DFT results

compound	case	method	remark	result
an O vacancy with 2 N in place of 2 O beside it near the interface of orthorhombic HfO2(100) on amorphous SiO2	0.7 Å into the orthorhombic HfO2 from interface 1	DFT (r2SCAN)	one site in one model; the defect moves or rebonds away from this site; includes a wider rearrangement of the stack; the same calculation in HSE06 missed its lab check	transition level above valence band of orthorhombic HfO2 (0/-2) 4.56 eV
O vacancy near the interface of orthorhombic HfO2(100) on amorphous Al2O3	5.9 Å into orthorhombic HfO2 from interface 1, site bonded to 3 Hf	hybrid DFT (HSE06)	one site in one model; the defect moves or rebonds away from this site; this method missed its lab check	transition level above valence band of orthorhombic HfO2 (+2/0) 4.70 eV; transition level below conduction band of orthorhombic HfO2 (+2/0) 1.33 eV; transition level above valence band of amorphous Al2O3 (+2/0) 4.43 eV; transition level below conduction band of amorphous Al2O3 (+2/0) 1.01 eV